Calculated properties

Q: What does r2SCAN+U give for Rb₄NiF₆ (R3̄c)?
A: The E above hull is 16 meV atom⁻¹ and the mass density is 4.14 g/cm3.

Task: estimate the r2SCAN+rVV10 result for La₄Bi₃As (Cmmm).
Answer: formation energy per atom -1.41 eV per atom

Q: What does r2SCAN+rVV10 give for ordered LaSb₀.₂P₀.₈ (C2/m)?
A: The density of states at the Fermi energy including spin-orbit interaction is 0.06 per eV per atom.

Q: What does r2SCAN+rVV10 give for Cs3Ag2BaBr9 (P-3m1)?
A: The wavelength of the reflectance dip is 530 nm and the dip reflectance is 1 %.

Q: What does r2SCAN+rVV10 give for CaTiSb3 (Pbcm)?
A: The minimum titanium–antimony bond distance d_min is 2.76 angstrom, the minimum Sb–Sb interatomic distance is 3.05 angstrom and the minimum calcium–antimony bond distance d_min is 3.28 angstrom.

Task: estimate the r2SCAN result for Y₂Mg₃Cu (R3̄m).
Answer: volume-normalised absorption cross-section of a small spherical particle in water over 400–700 nm 27 μm²/μm³ and volume-normalised absorption cross-section of a small spherical particle in water over 700–1350 nm 4.4 μm²/μm³

Q: What does r2SCAN give for VMo₄Cr (P4/mmm)?
A: The CIE L* is 83, the CIELAB a* is -2, the yellowness (b*) is 4 and the chroma C* is 5.

Q: What does r2SCAN give for AuIn₅ (C2/m)?
A: The CIE L* is 94, the CIELAB a* is 0.00, the yellowness (b*) is 0.00 and the chroma C* is 0.00.